First-principles data

Formula, Space group, Functional, Net magnetic moment [μB per atom]
K4ZnBi2, C2221, r2SCAN, 0.00
Hf2 P1 Sn1, #194, r2SCAN, 0.00